First-principles data

rev-vdW-DF2//r2SCAN+rVV10 predicts that the reaction CH3* + H* → CH4(g) (recombinative desorption) at neighbouring atoms of two dimers in one row (Ge-CH3 and Sn-H) on otherwise clean Ge(001)-2×1 (2.56 nm² cell) (remark: r2SCAN+rVV10 missed its lab check on barriers) has an activation barrier of 2.10 eV and a reverse barrier (from the adsorbed products) of 2.10 eV.
rev-vdW-DF2//r2SCAN+rVV10 gives the reaction SiF4(g) → SiF3* + F* (dissociative adsorption; the two halves go to the two atoms of one dimer) at whichever two nearby dimer atoms give the lowest path (bare Ge and bare Ge) on clean Ge(001)-2x1 (2.56 nm² cell) (remark: r2SCAN+rVV10 missed its lab check on barriers) an activation barrier (from the adsorbed state) of 0.76 eV, a transition-state energy (relative to the separated reactants) of 0.52 eV, a reverse barrier of 0.80 eV and an overall barrier (largest rise from any state to a later one) of 0.76 eV.